compound & symmetry & case & method & remark & result & measured \\
\hline
ordered Sn$_{0.5}$Ge$_{0.5}$Te$_{0.75}$Se$_{0.25}$ & Cm & - & r²SCAN & - & hole eff. mass (directional harmonic avg.) 0.254 m_e & - \\
LiTaO$_3$ & C2/m & - & LDA & doubtful & hole eff. mass (directional harmonic avg.) 1.641 m_e & - \\
ordered Hf$_{0.5}$Ti$_{0.5}$S$_2$ & Pc & - & revPBE & - & hole eff. mass (directional harmonic avg.) 0.410 m_e & - \\
ScAlO3 & R3c & - & GGA-PBEsol & - & hole eff. mass (directional harmonic avg.) 1.074 m_e; Voigt–Reuss–Hill shear modulus 103.1 GPa; E$_{Hill}$ 262.0 GPa; C11 383.2 GPa; C12 178.5 GPa & ScAlO3 (perovskite, Pnma): shear modulus = 140 GPa (isotropic aggregate) \\
InAl2P2As & P3m1 & - & LDA & - & hole eff. mass (directional harmonic avg.) 0.237 m_e & - \\
Hf$_2$PS$_2$Cl & Pm & - & r²SCAN & doubtful & hole eff. mass (directional harmonic avg.) 0.506 m_e & - \\
ordered Ga$_{0.8}$Al$_{0.2}$As & Cm & - & LDA & - & hole eff. mass (directional harmonic avg.) 0.107 m_e & - \\
Se$_2$SiO$_6$ & P2$_1$/c & - & LDA & - & hole eff. mass (directional harmonic avg.) 2.661 m_e; Voigt–Reuss–Hill shear modulus 36.73 GPa; E$_{Hill}$ 88.91 GPa; ν (Hill average) 0.210; polycrystalline P-wave velocity 4.870 km s⁻¹ & - \\
ordered W$_{0.75}$Mo$_{0.25}$Se$_{1.25}$S$_{0.25}$Te$_{0.5}$ & Pm & - & GGA-PBE & - & hole eff. mass (directional harmonic avg.) 1.031 m_e & - \\
ordered Lu$_2$Mg$_{0.5}$Hg$_{0.5}$S$_4$ & F$\bar{4}$3m & - & mBJ & - & hole eff. mass (directional harmonic avg.) 0.658 m_e & - \\
ZrSn$_2$S$_6$ & C2/m & 2D sheet, 1L & GLLB-SC & - & hole eff. mass (directional harmonic avg.) 0.455 m_e & - \\
Al$_6$GaBAs$_8$ & P3m1 & - & PBE+D3 & doubtful: the gap is so narrow that the bands may be inverted & hole eff. mass (directional harmonic avg.) 0.204 m_e & - \\
ordered GaSe$_{0.5}$S$_{0.5}$ & P3m1 & - & r2SCAN+D3(BJ) & - & hole eff. mass (directional harmonic avg.) 0.399 m_e & - \\
KMg$_2$Zn$_2$AsO$_3$ & Amm2 & - & WC & doubtful & hole eff. mass (directional harmonic avg.) 0.532 m_e & - \\
Bi$_3$SbSe$_2$Te$_4$ & Cm & - & GGA-PBEsol & doubtful: the gap is so narrow that the bands may be inverted & hole eff. mass (directional harmonic avg.) 0.104 m_e & - \\
SnGe$_2$SeTe$_2$ & P3m1 & - & rSCAN & doubtful & hole eff. mass (directional harmonic avg.) 0.119 m_e & - \\